Simulation summary

formula, symmetry, case, functional, remark, result
bare (110)-oriented NiAl surface, -, "ordered monolayer of the thiol C2H6S (R-SH → RS* + ½ H2, R = ethyl), 3.46 molecules per nm², 2 per cell", rev-vdW-DF2, -, number of adsorbate–surface bonds averaged over the molecules 3 per molecule; average distance from the adsorbate's S to the surface Ni atoms it is bonded to 2.26 angstrom; average distance from the adsorbate's S to the surface Al atoms it is bonded to 2.43 angstrom
AlCu3, "Pmmn, #59", "suspended (001)-oriented film, 0.89 nm in thickness,, with the a axis shorter than b, 8 atomic layers, both faces Al/Cu-terminated and cut 0.77 Å above the next Cu layer", PBEsol on rescaled r²SCAN geometries, this method missed its lab check on elements' work functions, work function 4.55 eV
bare Si(100)-p(2×2) surface with asymmetric dimers, -, "one impact of a neutral 25 eV Kr atom, incident along the normal, aimed at a point 0.1 Å from the highest Si atom, on a line that passes 0.10 Å from Si at the top and 1.82 Å from Si 1.4 Å below the top, slab at 0 K", r²SCAN+rVV10 on r²SCAN geometries, "not checked against measurements; not converged with the k-mesh; one trajectory, not a mean", "energy of the relaxed post-impact slab and all outgoing species at rest, relative to the initial slab plus the isolated projectile 3.77 eV"
cleavage of (CH3)2NNH2* into CH3N(CH2)NH2* and H* on the (0001) face of ruthenium predosed with 1.9 chd per square nanometre, -, "1.59 nm² cell, chd: 1,3-cyclohexadiene", harmonic transition-state theory on r²SCAN+rVV10//rev-vdW-DF2, "the same calculation in rev-vdW-DF2 missed its lab check on clean surfaces' barriers; any barrier to entering the layer is left out; may be too fast, as any rise to the separated fragments isn't counted", "log10 of the probability of reaction per impinging gas molecule at 300 °C, provided the layer does not block it 0.0"
Ge dangling bond back-bonded to three Ge atoms near the GeO2/Ge(001) interface, -, "1.5 Å into the Ge from interface 2, total charge -1, reaction: Ge-H + H in a bond of the channel → bare Ge + H2", r2SCAN meta-GGA, one path at one site in one model; the bonds that change differ from those named; may include a change elsewhere in the stack; an end point may not be fully relaxed; the products have a lower arrangement; not checked against measurements, "activation energy for the reverse reaction, Ea,r 1.35 eV; ΔE = E_final − E_initial -0.13 eV"
a-Ga-Zn-O (cation ratio Ga:Zn = 1:2), -, "O atom (bonded to 2 Ga and 2 Zn; 3.75 Å from the defect) at an O vacancy (charge +2; the missing O was bonded to 4 Zn; nearest metals Zn at 2.4 Å, Zn at 2.5 Å, Zn at 2.7 Å, Zn at 2.8 Å and Zn at 3.2 Å)", r2SCAN meta-GGA, such values missed their lab check; a learned potential made the glass, ¹⁷O C_Q 3.61 MHz; EFG asymmetry parameter η 0.73
"a-SiOₓ (x = 1.5, Si44O66 model)", -, "reaction Si-O + H2 → Si-H + H-O of one molecule with one Si-O bond, at one 1.65 Å bond picked for a low product, with the attacked Si bonded to 2 O and 2 Si, and the leaving O to 2 Si at an angle of 153° to the bond, before the molecule comes", r²SCAN+rVV10, the glass is a bond-switching model, QTAIM charge of the attacked Si center 1.64 e; net atomic charge of the leaving O from Bader analysis -1.64 e
Zn substituting for Co at the coincidence interface of Si-terminated CoSi2(111) with Ta-terminated WC-type TaN(0001), -, "one solute atom per 0.86 nm², matched at 7:12 surface cells, rotated by 10.9°, TaN strained by -2.2% and -2.2%", r2SCAN meta-GGA, "not checked against measurements; an idealized interface, with no sites tried inside the TaN", "ΔE_seg for the lowest-energy segregation site, bulk CoSi2 substitutional reference (negative = attractive) -0.33 eV"
Si3H8* dissociation into SiH3SiH2SiH2* and H* on Si-terminated NiSi2(111) with 8.7 preadsorbed Cl atoms per nm², -, 1.15 nm² cell, rev-vdW-DF2, "not checked against measurements; the surface itself rearranges; the layer rearranges into a higher form than its reference, and a lower one may exist", reaction energy with each species adsorbed separately 0.76 eV
N2H4 on (CH3)3CN-precovered Mo(321) (3.0 (CH3)3CN/nm²), -, 1.67 nm² cell, RPBE//rev-vdW-DF2, the same calculation in rev-vdW-DF2 missed its lab check on clean surfaces; the layer has a lower arrangement that the search missed; the search may have missed a lower arrangement of the layer, adsorbate binding energy (negative = attractive) -0.49 eV
amorphous In-Zn oxide (In:Zn = 1:5), -, "Zn atom (bonded to 4 O at 1.93 to 2.01 Å) (the higher in coupling of 2 such), defect-free, quenched sample 4", LAK on r²SCAN geometries, such values missed their lab check; a learned potential made the glass, ⁶⁷Zn quadrupole coupling C_Q (eQV_zz/h) 5.4 MHz
Ti5Si3, "P63/mcm, #193", "single Si self-diffusion hop by the vacancy mechanism, 3.97 Å jump with fractional vector 0.39, 0.61, 0", RPBE, not checked against measurements; not relaxed in its magnetic state; another atom leaves its site on the way, migration energy Em 5.01 eV
amorphous In-Ga-Zn oxide (In:Ga:Zn = 1:4:1), -, "O atom (bonded to 1 In and 2 Ga; 2.91 Å from the defect) at an O vacancy holding one H (charge +1; as H on metal; the missing O was bonded to 1 In, 2 Ga and 1 Zn; nearest metals Ga at 1.8 Å, In at 2.3 Å, Ga at 2.8 Å, Zn at 2.9 Å and Zn at 3.2 Å)", r2SCAN meta-GGA, such values missed their lab check; a learned potential made the glass, ¹⁷O C_Q 5.90 MHz; EFG asymmetry parameter η 0.89
the aqueous cleavage of the Si-C bond of Si(OH)F2-CH3 (a cluster model of a low-k organosilicate) by NH2O⁻, -, "3 further explicit waters, etchant at 1 mol/L, associative path", ωB97M-V/C-PCM//B3LYP-D4, this method missed its lab check, Gibbs energy of activation at 25 °C taken as the largest increase from the reactants or any preceding minimum on or off the reaction path 129.8 kJ mol⁻¹; log10(k_Eyring/s⁻¹) per bond at 25 °C with 1 mol/L etchant -10.0
Pd2Si, "P-62m, #189", "diffusion of interstitial boron, at the highest saddle for diffusion in three dimensions, B next to 4 Pd and 2 Si, host Si displaced off the lattice sites", r2SCAN meta-GGA, -, "ħω of B (softer of two modes perpendicular to the path, fixed host) 75 meV; vibrational quantum of B for the higher of two modes orthogonal to the reaction coordinate (rigid host) 83 meV"
"undercoordinated Si atom with one dangling bond and one bond each to Ge, O and Si in the vicinity of the interface of SiO2 with strained Si0.5Ge0.5(001) lattice-matched to Si", -, "0.7 Å into the Si0.5Ge0.5 from interface 2, total charge 0, reaction: Si-H + HF → Si-F + H2", r2SCAN meta-GGA, one path at one site in one model; not checked against measurements, forward activation energy 1.20 eV
α-cristobalite SiO2(101) surface with 4.9 single silanol groups per nm², -, "Hf atom (in C6H16HfN2O; bonded to O and 2 N, and to 2 O of the surface) of the adsorbed product of the step O-Hf(NEtMe)3* + O → O-HfO(NEtMe)2* + NEtMe (earlier: Hf(NEtMe)4 binds at O-H and loses NEtMe as HNEtMe), coverage 0.61 per nm²", PBEsol ΔSCF on r²SCAN+rVV10 geometries, not checked against measurements; the product may have lower forms; less sure for a transition metal in a compound, Hf 4f7/2 binding energy shift relative to Hf bonded to 4 N in gas-phase Hf(NEtMe)4 1.31 eV
amorphous 1:2:1 indium-gallium-zinc oxide, -, "O atom (bonded to 1 In, 1 Ga and 1 Zn; 3.82 Å from the defect) at interstitial H (charge +1; as a hydroxyl; nearest metals Zn at 2.3 Å, In at 2.4 Å, Ga at 2.6 Å, In at 2.6 Å and Ga at 2.8 Å)", r2SCAN meta-GGA, such values missed their lab check; a learned potential made the glass, ¹⁷O C_Q 3.82 MHz; EFG asymmetry parameter η 0.59
3C-SiC, -, "molybdenum-on-silicon substitution, net spin 1 μB at charge +1 and 2 μB at charge 0", r2SCAN meta-GGA, such energies were too low in their lab check, "vertical emission energy for radiative capture of an electron by the defect in charge state +1 0.49 eV; vertical photoionization energy for electron emission from charge state 0 1.09 eV; vertical transition energy for radiative hole capture, initial charge state 0 0.63 eV; vertical valence-band-to-defect transition energy, initial charge +1 1.23 eV"
an extra Cl atom in amorphous TiSi, -, mean over cells, r²SCAN on a learned potential's geometries, one hop may have a higher saddle; an unconverged hop may be higher; a learned potential made the glass, average hopping distance along the lowest-barrier endless path 1.1 angstrom
Si3H8* → SiH3SiH2SiH2* + H* on the Si-terminated tetragonal MoSi2(112) surface with 1.8 C6H6/nm² preadsorbed, -, 1.65 nm² cell, rev-vdW-DF2, this method missed its lab check on clean surfaces' barriers, reaction barrier measured from the adsorbed reactant 0.74 eV
a-In-Zn-O (cation ratio In:Zn = 1:2), -, "O atom (neighbours Zn at 1.91 Å (which has 4 O), In at 2.09 Å (6 O), In at 2.10 Å (6 O)), defect-free, quenched sample 5, 1 eV broadening, energy scale calibrated to ZnO's measured peak", r²SCAN with half a core hole, such values missed their lab check; a learned potential made the glass, O K-edge absorption onset at a cross section of 0.25 Mb 531.33 eV; spectral centroid Ec of the oxygen K-edge absorption in the range 528 to 548 eV 538.32 eV; location of the 1st of 2 maxima in the O K-edge absorption cross-section 533.0 eV; energy of the 2nd of 2 peaks in the O K-edge XANES 537.2 eV
gaseous PdCp(OH), -, name: (cyclopentadienyl)(hydroxo)palladium, binary-encounter-Bethe (BEB) theory on G0W0 levels//ωB97X-D3(BJ), not checked against measurements; a ground state's spin is unsure, total EI cross section (50 eV) 19.3 Å²; total EI cross section (70 eV) 20.5 Å²; total EI cross section (100 eV) 20.2 Å²; total EI cross section (200 eV) 16.4 Å²; total EI cross section (500 eV) 9.88 Å²; total EI cross section (1000 eV) 6.05 Å²
dissociation of [TaO(C6H4O2)(OH)2(H2O)]⁻ into [TaO(C6H4O2)(OH)3]²⁻ and H⁺ in water, -, "ligand, in any protonation state: catecholate", ωB97M-V/SMD//B3LYP-D4 with no outer waters and a literature proton hydration energy, this method missed its lab check; the method's mean absolute error on like measurements is 4.1 log units, −log₁₀ Ka (T = 25 °C) 10.1; ΔG°_rxn(25 °C) 57.9 kJ mol⁻¹
aqueous cleavage of the Si-O bond of Si(CH2OH)(OH)2-OSiH3 (a cluster model of a low-k film or a silane's monolayer) by water (helped by H3PO4), -, "3 further explicit waters, etchant at 1 mol/L, associative path", LC-ωPBE-D3(BJ)/SMD//B3LYP-D4, this method missed its lab check; the change with temperature is unreliable, log10(k_Eyring/s⁻¹) per bond at 80 °C with 1 mol/L etchant 0.6; log10(k_Eyring/s⁻¹) per bond at 160 °C with 1 mol/L etchant 0.7
MoN, "Pnma, #62", "interstitial boron atom, another low site, B takes a site of N and pushes that atom out, B next to 6 Mo, host N displaced off the lattice sites, 0.07 Å from the nearest ideal N site", r2SCAN meta-GGA, not checked against measurements, "energy relative to r2SCAN's most stable site (B next to 1 N, host N displaced off the lattice sites), without zero-point energy 0.10 eV"
reaction Ir(MeCp)(cod)* → Ir(cyclo[C(CH2)CHCHCHCH])(cod)* + H* on Ir(100), -, "cod: 1,5-cyclooctadiene", harmonic transition-state theory on RPBE//rev-vdW-DF2, -, log10 of the forward rate constant in s⁻¹ at 200 °C 7.1; log10 of the forward rate constant in s⁻¹ at 300 °C 8.1; log10 of the forward rate constant in s⁻¹ at 400 °C 8.8; log10 of the fraction of gas-phase collisions with the surface that lead to reaction at 300 °C -10.9
SiO2 on Si0.75Ge0.25(001) strained to Si, -, "Si dangling bond (backed by two Si and one Ge, a centre of the Pb family) (charge -1; 0.7 Å into the Si0.75Ge0.25 from the interface; nearest its centre are Si at 0.0 Å, Si at 2.3 Å and Si at 2.3 Å) in a stack", PBEsol on HSE06 geometries, atoms' shifts narrowly missed their lab check; one small model of the interface; the alloy is an ordered stand-in, "initial-state shift in the 2p binding energy of one silicon atom caused by the defect centered 0.0 Å away -1.02 eV; defect-induced Si 2p core-level binding energy shift (initial-state approximation, single atom at 2.3 Å from the defect centre, lower-valued of 2 groups there) -0.59 eV; defect-induced ΔEB(Si 2p) (initial state, one atom 2.3 Å from the defect center, higher of 2 distinct values there) -0.50 eV; initial-state shift in the 2p binding energy of one germanium atom caused by the defect centered 2.4 Å away -0.51 eV; initial-state shift in the 1s binding energy of one oxygen atom caused by the defect centered 3.1 Å away -0.54 eV; defect-induced O 1s core-level binding energy shift (initial-state approximation, single atom at 3.5 Å from the defect centre, lower-valued of 2 groups there) -0.52 eV"
AlN, -, "boron-boron pair (B_Al–B_Al), charge +1, spin 1/2, about C1 symmetry, nucleus: B with 3 N at 1.52 Å, part of the defect, 2.84 Å from the atom with the most spin", r²SCAN on HSE06 geometries, -, boron-11 quadrupole coupling constant (QCC) 3.72 MHz; atomic spin population (Voronoi partitioning) 0.002 electrons
"SnSSe-on-SnS2 bilayer, AbC BcA stacked, with the SnSSe layer ordered S-Sn-Se upward", -, "sites lettered from the bottom, anions in capitals, strained to a common lattice", rev-vdW-DF2 with spin-orbit coupling, not checked against measurements, calculated energy gap 0.5 eV
the reaction Al(CH3O)I2* → Al(CH3O)I* + I* on Al-terminated D023-ZrAl3(110), -, -, rev-vdW-DF2, this method puts whole depositions too far uphill, reaction energy with each species adsorbed separately 0.01 eV
sapphire (Al2O3), -, "hydrogen-lanthanum pair (H_i–La_Al), charge +1, atom: Al with 6 O at 1.84 to 1.98 Å, 2.3 Å from the defect", r2SCAN meta-GGA, -, Al Bader charge q (ground state) 2.51 e; Bader charge difference Δq of Al (defective minus pristine crystal) 0.00 e